Calculations on the (100) surface of eta-Fe$_3$Nb$_3$N (Nb termination above 2 Fe) with r²SCAN yield a WF of 3.81 eV.
With HSE06, we obtain for a fluorine–fluorine defect pair ($\mathrm{F_{i}}$–$\mathrm{F_{i}}$) in alpha-quartz silicon dioxide (remark: the host may rearrange around F_i–F_i(0); F_i(+1) can rearrange into a lower defect; F_i can rearrange into a lower defect) a pairing energy (energy released on pairing) for p-type limit, E$_F$ = E$_v$ of 0.46 eV.
With r2SCAN with HSE06 band edges, we obtain for a barium vacancy in TiMg$_3$BaN$_4$ (Cm) a zero-phonon transition energy for electron capture by the q = -1 defect of 2.42 eV, a d$_{FC}$ (electron capture, initial charge state -1) of 0.50 eV, a mean phonon energy ħω for electron capture at q = -1 of 58 meV, a lower bound on the Huang–Rhys factor S for electron capture in charge state -1 of 8.7, a classical ΔE$_b$ for nonradiative electron capture at charge -1 of 1.82 eV and an emission peak energy for radiative electron capture in charge state -1 of 1.92 eV.
With HSE06, we obtain for a disordered solid solution of Cu$_2$ZnSi$_{0.083}$Ge$_{0.917}$Te$_4$ (I$\bar{4}$2m) a computed energy gap including spin-orbit interaction of 0.25 eV, a computed smallest direct gap of 0.57 eV and a computed bandgap bowing coefficient b of 0.74 eV.
Calculations on SrO$_3$ (Aea2) with r2SCAN with HSE06 band edges (remark: only lower bounds) yield a p-type pinning level above the valence band edge of -0.58 eV.
With HSE06, we obtain for the (001) surface of V2O5 (Pnma) (ending in V over 2 O (out of VO2), O, V (out of VO2) and 2 O, from the bulk band edges) a conduction band minimum below the vacuum level of 5.09 eV. In experiments on V2O5 (Pmmn), the electron affinity is 6.46 eV.
Calculations on the (001) surface of orthorhombic perovskite VScO$_3$ (2 O termination above O, from the bulk band edges) with HSE06 yield a conduction band minimum below the vacuum level of 2.65 eV.
With r²SCAN, we obtain for HfCoP (Pnma) a density of states at the Fermi level with spin-orbit coupling of 0.11 per eV per atom and an atomisation energy per atom including spin-orbit effects of 5.78 eV per atom.
With HSE06, we obtain for a disordered solid solution of CuIn$_{0.367}$Sc$_{0.633}$O$_2$ (R$\bar{3}$m) a computed electronic band gap of 2.94 eV.
Calculations on the (110) surface of LaSr$_3$P$_3$ (P2$_1$3) (P termination above Sr$_2$P, from the bulk band edges) with HSE06 yield an ionization energy of 3.83 eV.
With r2SCAN+rVV10, we obtain for RhBa$_4$Se (C2/m) a magnetization of 0.038 T and an electron spin polarisation at ε$_F$ of 0.0 %.
Calculations on vanadium at the strontium position in Au$_2$Sr$_4$BaO$_8$ (I4/mmm) with HSE06 yield a transition level ε(3+/2+) measured from the VBM of 0.11 eV, a transition level ε(3+/2+) measured down from the CBM of 2.91 eV, a transition level ε(2+/+) measured from the VBM of 0.83 eV, a transition level ε(2+/+) measured down from the CBM of 2.19 eV, a transition level ε(+/0) measured from the VBM of 1.32 eV and a transition level ε(+/0) measured down from the CBM of 1.70 eV.